Computed values

## Al4NiZnO8 in R3m, no. 160
r²SCAN+U results
mean electron mass: 17.00 electron masses

## MnRbSb in P4/nmm, no. 129
r²SCAN+rVV10 results
mean electron mass: 1.00 electron masses

## AgRaF4 in I4/mcm, no. 140
r²SCAN results
mean electron mass: 21.00 electron masses

## Na2Cu2PaSe4 in C2/m
r²SCAN results
mean electron mass: 2.60 electron masses